{"formula": "ligand redistribution WHCl5(g) + BH3(g) → WH2Cl4(g) + BH2Cl(g)", "xc": "ωB97M-V//ωB97X-D3(BJ) (ωB97X-V for some structures)", "remark": "not checked against measurements", "enthalpy of the singlet transition state for step 2 of 2 relative to the separated reactants at 298 K [kJ/mol]": -68.0}
{"formula": "amorphous oxide of In and Zn in the atomic ratio 2:1", "case": "O atom (neighbours Zn at 2.07 Å (which has 4 O), In at 2.14 Å (6 O), In at 2.18 Å (5 O), In at 2.25 Å (5 O)), no defects, quench #3, broadening = 1 eV, energy calibrated to expt. ZnO peak", "xc": "LAK with a full core hole on r²SCAN geometries", "remark": "such values missed their lab check; a learned potential made the glass", "leading-edge position of the O K-edge XAS at σ_abs = 0.25 Mb [eV]": 531.47, "center of gravity of the O K-edge absorption from 528 to 548 eV [eV]": 538.43, "O K-edge NEXAFS peak position (1st of 3) [eV]": 533.3, "position of the 2nd of 3 oxygen K-edge absorption peaks [eV]": 540.4, "energy position of peak 3 of 3 in the O K-edge absorption spectrum [eV]": 544.2}